Simulation summary

* one Al atom on free-standing pristine graphene, at 4% biaxial tension: r2SCAN+rVV10 (remark: not checked against measurements) trans-sheet penetration energy barrier measured from the as-landed position 7.15 eV
* amorphous Ga-Zn mixed oxide with a molar Ga-to-Zn ratio of 1:5, O atom (bonded to 4 Zn; 2.73 Å from the defect) at interstitial H (charge -1; as H on metal; nearest metals Zn at 1.6 Å, Zn at 1.7 Å, Zn at 2.2 Å, Zn at 2.8 Å and Zn at 3.2 Å): DFT-r2SCAN (remark: not checked against measurements; a learned potential made the glass; usually not the lowest form at this charge; includes a lasting rearrangement of the glass; without the cell's charged background, about 0.2 eV higher per unit of positive charge; with the core hole its sign may differ) O 1s binding energy shift in the initial-state approximation, relative to the O mean in the pristine film -0.23 eV, ΔE_B(O 1s, initial state) with respect to the same site in the defect-free cell -0.10 eV
* zinc-blende AlAs in F-43m, P-on-As substitution, defect conc. 1E20/cm³, charge 0: PBEsol (partly with r2SCAN force constants) + T-matrix and Boltzmann transport (remark: the same calculation in r2SCAN missed its lab check) reduction in lattice thermal conductivity at 300 K 28 %, extra thermal resistivity at T = 300 K 5.5 m K/kW
* GeAsSe in Pnna, B interstitial: r2SCAN+rVV10 (remark: the guest may have taken a host atom's site) closest boron–selenium distance, charge state +1 2.06 Å
* Cu in Fm-3m, fully relaxed (111)[11-2] shear deformation: RPBE shear stress based on instantaneous area at a shear strain γ of 1.4% 0.41 GPa, shear stress based on instantaneous area at a shear strain γ of 3.5% 0.93 GPa, shear stress based on instantaneous area at a shear strain γ of 7% 1.56 GPa, shear stress based on instantaneous area at a shear strain γ of 10.5% 1.90 GPa, shear stress based on instantaneous area at a shear strain γ of 11.4% 1.94 GPa, shear stress based on instantaneous area at a shear strain γ of 12.2% 1.97 GPa
* SiMe3(NEt2) adsorbed on amorphous HfO2 with 6.7 OH per nm², molecular adsorption, coverage 0.84 nm⁻²: rev-vdW-DF2//r2SCAN+rVV10 (remark: not checked against measurements; one small patch, and a learned potential made the glass) energy of adsorption, negative when adsorption is favorable -0.92 eV
* reaction ScCp2Cl* + H* → ScCpCl* + CpH* on Sc/Si-terminated ScSi(010) (axes c < a < b): harmonic transition-state theory on RPBE//rev-vdW-DF2 (remark: the saddle is only one stage's, and another may be higher; DFT didn't follow the whole path) log10 of the forward reaction rate per site in s⁻¹ at unit coverages and 200 °C -1.3, log10 of the forward reaction rate per site in s⁻¹ at unit coverages and 300 °C 1.3, log10 of the forward reaction rate per site in s⁻¹ at unit coverages and 400 °C 3.0
* AlH2(acac) on Mo(110), acac: acetylacetonate: detailed balance with unit sticking on r2SCAN+rVV10//rev-vdW-DF2 (remark: the same calculation in rev-vdW-DF2 missed its lab check on binding energies; some starts fell apart, so it may be short-lived) log10 k_des(200 °C) in s⁻¹ -22.4, log10 k_des(300 °C) in s⁻¹ -15.1, log10 k_des(400 °C) in s⁻¹ -10.0